DFT results

P42/nmc tetragonal Hf0.5Zr0.5O2, Cd on 3.12% of cation sites, compensating O vacancies on 1.56% of O sites, 0 GPa, Zr16Hf15CdO63 quasirandom supercell, single configuration
functional: r2SCAN+rVV10
average Bader charge of Cd: 1.35 e
average Bader charge of Hf: 2.73 e
average Bader charge of Zr: 2.70 e
average Bader charge of O: -1.36 e

F adsorbed on clean Al(100), coverage 3.1 nm⁻², cell area 1.27 nm²
functional: r2SCAN+rVV10
remark: a rebuilt layer, which a real surface needn't reach
pre-modification mean Bader charge, lifted surface Al bonded to 4 added F: 0.00 e
mean Bader charge after the modification, lifted surface Al bonded to 4 F of the added atoms: 2.62 e

amorphous Si2N2O with 1.7 NH2, 3.4 OH and 3.4 NH per nm², reaction Mo(CO)6 → Mo(CO)5* + CO, 1.18 nm² cell
functional: rev-vdW-DF2//r2SCAN+rVV10
remark: r2SCAN+rVV10 missed its lab check on barriers; its edge-sharing tetrahedra may be unusually reactive; one patch of a glass that a learned potential made; the slab has a lower form
transition-state energy relative to the adsorbed state: 1.20 eV
TS energy relative to separated reactants: 0.71 eV

one Rh atom on free-standing monolayer h-BN with a single B vacancy whose 3 rim atoms are replaced by O
functional: r2SCAN+rVV10
remark: not checked against measurements
energy barrier for passing through the monolayer from its lowest-energy site: 1.75 eV

a-InGaZnO (In:Ga:Zn = 3:2:1), In atom (bonded to 6 O; 3.69 Å from the defect) at an O vacancy holding two H (charge +2; as one H on metal and a hydroxyl; the missing O was bonded to 2 In and 1 Zn; nearest metals In at 1.9 Å, Zn at 2.3 Å, In at 2.6 Å, Ga at 2.9 Å and Ga at 3.3 Å)
functional: HSE06 on r2SCAN geometries
remark: such values missed their lab check, which had only other elements; a learned potential made the glass
indium-115 quadrupolar coupling C_Q: -163 MHz

amorphous In-Ga-Zn oxide (In:Ga:Zn = 4:1:1), O atom (neighbours Ga at 1.85 Å (which has 5 O), In at 2.05 Å (5 O), In at 2.05 Å (4 O)), defect-free, quenched sample 2
functional: HSE06 ΔSCF on r2SCAN geometries
remark: not checked against measurements; a learned potential made the glass
O 1s BE shift vs. mean O BE of the defect-free film: 0.33 eV

bilayer of a-HfO2 on top of a-SiO2, Si atom (bonded to 3 O at 1.71 to 1.87 Å; 1.6 Å from the defect's centre; 2.1 Å into the amorphous SiO2 from the interface) at an O vacancy (charge -2; 3.1 Å into the amorphous SiO2 from the interface) in a stack
functional: HSE06 hybrid DFT
remark: one small model of the interface
IAO partial charge on Si in the ground state: 0.81 e

beta-Ga2O3 (space group C2/m), Ni on Ga's site, charge 0, spin 1/2, on the Ga site with 6 O at a mean 2.00 Å, about C1 symmetry, nucleus: O with 2 Ga at 1.81 to 1.90 Å and 1 Ni at 2.03 Å, 2.03 Å from the atom with the most spin
functional: HSE06 hybrid DFT
p-projected spin magnetization within the atom's PAW sphere: 0.076 electrons

Ru (space group P6_3/mmc), solute Cu on the (0001) surface, unreconstructed vicinal (01-19), alternating A/B steps, avg. terrace width 10.5 Å, Cu site: step-attached adatom at close-packed A step (square microfacet), step coverage: 1 Cu/8.1 Å
functional: DFT (PBEsol)
vertical position with respect to the bulk-terminated step edge (positive upward): -0.13 Å
Δx from the unrelaxed step edge (+x towards the lower terrace): 2.16 Å
shortest copper-ruthenium distance: 2.50 Å

SiO2(101) (α-cristobalite, single SiOH: 4.9 nm⁻²), N atom (in C9H17HfN2O3; bonded to 2 C and Hf; accepting an H bond from O; one of 2 alike) of the adsorbed product of the step O-Hf(C5H5)(NMe2)2* + O3 → O-Hf(C5H5)(NMe2)(NMeCH2-OOOH)* (earlier: HfCp(NMe2)3 binds at O-H and loses NMe2 as HNMe2), surface coverage 0.61 nm⁻²
functional: HSE06 ΔSCF on r2SCAN+rVV10 geometries
remark: not checked against measurements; the product may have lower forms
nitrogen 1s binding energy relative to that of N bonded to 2 C and one Hf in cyclopentadienyl tris(dimethylamino)hafnium vapour: 0.75 eV

InGaZnO4 (amorphous, quench rate = 270 K/ps), 96 O atoms, defect-free, melt-quenched sample 6
functional: LAK on r2SCAN geometries
remark: such values missed their lab check; a learned potential made the glass
absolute oxygen-17 quadrupolar coupling C_Q averaged over all oxygen atoms: 3.56 MHz
average absolute nuclear quadrupole coupling constant (C_Q) of ¹⁷O for the 48 sites with 3-fold metal coordination: 4.44 MHz
average absolute nuclear quadrupole coupling constant (C_Q) of ¹⁷O for the 47 sites with 4-fold metal coordination: 2.65 MHz

Co (space group P6_3/mmc), cleavage through a sheet of Sc on Co sites in the (0001) plane, Γ_Sc = 4.78 nm⁻² (1 per 4 primitive 2D cells), cell charge q = 0, cleaved between atomic planes spaced by 1.98 Å
functional: r2SCAN+rVV10 on rescaled PBEsol geometries
remark: not checked against measurements
change in work of separation per Sc solute atom vs. the undoped crystal, without surface relaxation: -0.37 eV
maximum traction under rigid separation (estimated at the PBEsol peak-traction opening): 33.0 GPa
relative change in peak traction with respect to the pure crystal, estimated at the PBEsol peak opening: -10.5 %

clean (100) surface of TiN, C atom (bonded to 3 H and N; one of 10 alike) of intact adsorbed Ta(NMe2)5, surface coverage 0.86 nm⁻²
functional: r2SCAN on r2SCAN+rVV10 geometries
remark: the hole is probably overscreened in this small cell
Bader atomic charge q(C) in the core-hole final state, hole charge counted: -0.79 e
adsorbate Bader electron gain in the core-hole state (overstates charge transfer): 0.63

hydroxylated monoclinic HfO2(-111) surface (2.3 terminal OH/nm², 2.3 bridging OH/nm²), I atom (bonded to Hf of the surface; accepting an H bond from O) of reacted HfI4 (split into HfI3 (on Hf and O) and I (on Hf)), surface coverage 0.76 nm⁻²
functional: PBEsol ΔSCF on r2SCAN+rVV10 geometries
remark: not checked against measurements; other products may be lower
I 3d5/2 core-electron binding energy shift (ΔCEBE) relative to I bound to Hf in an isolated HfI4 molecule: -2.82 eV

Al2Cu (space group I4/mcm), C-O pair (interstitial C and interstitial O), θ structure, 96-site supercell, solute spacing 4.61 Å, coordination shells sharing no host atom, 4 Al around C, 4 Al around O
functional: RPBE on rescaled r2SCAN geometries
remark: not checked against measurements
binding energy of the complex (positive if association is favoured): -0.057 eV

gas-phase EI fragmentation GaClBr + e⁻ → [GaBr]⁺ + Cl + 2e⁻
functional: B2GP-PLYP-D3(BJ)//ωB97X-D3(BJ)
remark: not checked against measurements
thermodynamic threshold energy at 0 K: 11.60 eV